Simulation summary

When the recoil ejection of AlCl from the surface of Cl-modified Al(111) (14.5 Cl nm⁻² added to the bare surface) (kick along the outward normal to the group fragment of 1 Al and 1 Cl as a whole with ligands that it shared with its neighbours, which has 8 Al-Al and 1 Cl-Al bonds to the surface and whose Al lies 5.68 Å below the highest atom, 0.83 nm² cell at 0 K) is calculated with r2SCAN molecular dynamics (remark: not checked against measurements), the kinetic energy left in the outward centre-of-mass motion of Al4Cl10 once free of the surface, estimated for a recoil of 11.31 eV is 0.18 eV.